Calculated properties

1. cubic Cu [Fm-3m, No. 225], (111) cleavage with Bi replacing Cu atoms at the fracture plane, Γ_Bi = 6.03 nm⁻² (1 per 3 primitive 2D cells), cell charge q = 0, cleaved between atomic planes spaced by 2.06 Å: r2SCAN (remark: not checked against measurements; the guests by themselves already part the crystal) change in the rigid work of separation per Bi atom (from the pure crystal's) -2.18 eV, peak traction (in rigid separation) 6.38 GPa, relative change in the peak traction (from the pure crystal's) -71.1 %